In the lab, InSb (zincblende, F-43m) shows a bulk modulus of 47 GPa. Calculations on wurtzite indium(III) antimonide (#186) (input geometry: Cmc2_1, No. 36) with PET-OMAD-S (machine-learned potential) yield a bulk modulus K of 46 GPa. When NbN (phase not stated) is measured, the formation enthalpy is -56.2 kcal/mol, or -1.22 eV/atom (298 K). With GGA-PBE, we obtain for cubic niobium mononitride (remark: doubtful: it includes the strain energy of another functional's geometry) a ΔH_f of -0.99 eV per atom. Calculations on D022 NbAl3 (I4/mmm) with GGA-PBEsol (remark: doubtful) yield a ρ × λ parallel to the c axis of 67.22 10⁻¹⁶ Ω m². Calculations on Mg4H3F5 (Imm2) with GGA-PBEsol yield a mean separation ⟨d⟩ between hydrogen and its 3 closest neighbors of 1.955 angstrom. With GGA-PBEsol, we obtain for NiPtSi4 (#166) a V/N of 14.6 Å³/atom. Calculations on ordered NaBr0.25Cl0.75 (#221) with GGA-PBEsol yield a CBM effective mass of 0.37 m₀. Calculations on LiNaSe (#216) with PET-OMat-S (machine-learned potential) yield a V/N of 22.8 Å³/atom. Calculations on AlCuAg2 (#119) with EAM (force field) yield a lowest ω_opt(Γ) (< 0 if imaginary) of 127.7 1/cm. With GGA-PBEsol, we obtain for W2Ti (#139) a unit-cell edge length a of 3.141 angstrom, a c lattice constant of 9.496 angstrom, a mass density of 14.73 g/cm^3 and an average distance from each atom to its closest neighbor of 2.699 angstrom. Calculations on B3N2P (I-4m2) with GGA-PBEsol yield a ΔH_f of -0.62 eV per atom. With GGA-PBEsol, we obtain for breithauptite (nickel antimonide) (#194) (external pressure of 15 GPa) a ρ × λ parallel to the c axis of 10.36 10⁻¹⁶ Ω m². With PET-MAD-S 1.6 (machine-learned potential), we obtain for VNbCO (P3m1) a V/N of 10.1 Å³/atom.